Simulation summary

| Compound | System | Theory | Remark | Energy change on moving the solute from a substitutional site in bulk TiSi2 to the segregation site [eV] |
|---|---|---|---|---|
| Mo_Ti substitutional defect at the (131) twin boundary in C54-type TiSi2 | in place of one titanium atom 0.4 Å off the boundary plane, one impurity atom per 0.73 nm², indexed with a < b < c | r2SCAN | not checked against measurements | 0.07 |